DFT results

crystal  space group  theory  result  measured
Y₂NiZnSi₂  Pmm2, No. 25  DFT (r2SCAN)  formation energy per atom -0.8 eV per atom  -
Ca₂LaH₇  Immm, No. 71  DFT (r2SCAN)  calculated band-gap energy 0.8 eV  -
Lu₂CdO₄  Fd-3m, No. 227  r²SCANh  volume 15 A^3/atom  -
LaTaN₂S  P3m1, No. 156  r²SCAN+rVV10  volumetric mass density 7.85 g/cm³; decomposition energy ΔEd (compound minus competing phases) 302 meV/atom; cohesive energy per atom 6.61 eV per atom  -
BaP2O3N2  Pmn21  hybrid DFT (HSE06)  calculated direct band gap 6.24 eV  -
K₂CuP  Cmcm, No. 63  hybrid DFT (HSE06)  formation energy per atom -0.4 eV per atom  -
EuYBrF₄  Pmma, No. 51  DFT (r2SCAN)  volume 19 A^3/atom  -
K4Si5  I4  DFT (r2SCAN)  formation energy per atom 0.0 eV per atom  -
ζ-vanadium(V) oxide  C2/m, No. 12  r²SCAN+U  volumetric mass density 3.46 g/cm³; decomposition energy ΔEd (compound minus competing phases) 30 meV/atom  V2O5 (rhombic, Pmmn): density = 3.357 g/cm³ (291 K)
Co₇Al  Im-3m, No. 229  DFT (r2SCAN)  maximum atomic magnetic moment μ_max 2.11 μB; saturation magnetic polarisation Js 1.68 T; magnitude of the spin polarization at the Fermi level 64 %; magnetic energy difference ΔE = E_other − EFM (lowest-energy other order) 151 meV per magnetic atom  -
PdWF8  Cmcm  r²SCAN+U+rVV10  calculated direct band gap 1.16 eV  -
Li₂WO₄·H₂O  P2₁, No. 4  r²SCAN+rVV10  volume 12 A^3/atom  -